crystal & symmetry & method & result \\
\hline
LiTl3Ga2I6 & C2/m & r2SCAN+rVV10 & average QTAIM atomic volume of Li 4.5 Å^3; average QTAIM atomic volume of Tl 33.3 Å^3; average QTAIM atomic volume of Ga 24.5 Å^3; average QTAIM atomic volume of I 47.6 Å^3 \\
La2ZnIn3 & Fmmm & r²SCAN & imaginary part of the interband dielectric function at 0.5 eV 30; imaginary part of the interband dielectric function at 0.75 eV 24; imaginary part of the interband dielectric function at 1 eV 19; imaginary part of the interband dielectric function at 1.25 eV 25; imaginary part of the interband dielectric function at 1.5 eV 30; imaginary part of the interband dielectric function at 2 eV 17 \\